First-principles data

r2SCAN gives the (10$\bar{1}$1) surface of hexagonal La$_2$O$_2$S (film 6.2 angstroms in thickness) a surface energy γ of 0.61 J/m².

SevenNet-0 (machine-learned potential) predicts that the (010) surface of monoclinic Ga$_2$Se$_3$ (film 5.8 angstroms in thickness) has a surface energy γ of 0.23 J/m².

r2SCAN predicts that the (100) surface of orthorhombic N$_2$TaV [Imm2] (film 5.7 angstroms in thickness) (remark: doubtful: it includes the strain energy of another functional's geometry) has a surface energy γ of 3.38 J/m².

optB88-vdW gives the (0001) surface of corundum O$_3$V$_2$ (film 4.7 angstroms in thickness) (remark: doubtful: it includes the strain energy of another functional's geometry) a surface energy γ of 2.01 J/m².

PBEsol predicts that the (100) surface of tetragonal AsNb [I4$_1$md] (film 3.4 angstroms in thickness) has a surface energy γ of 2.02 J/m².

PBE predicts that the (110) surface of tetragonal Ag$_5$CdMg$_4$ [P4/mmm] (film 9.5 angstroms in thickness) has a surface energy γ of 0.77 J/m².

LDA gives the (001) surface of B11 CuTi (film 17.5 angstroms in thickness) (remark: doubtful: it includes the strain energy of another functional's geometry) a surface energy γ of 2.83 J/m².

r2SCAN predicts that the (100) surface of monoclinic HfN$_6$Zr$_5$ [C2/m] (film 6.9 angstroms in thickness) (remark: doubtful: it includes the strain energy of another functional's geometry) has a surface energy γ of 1.60 J/m².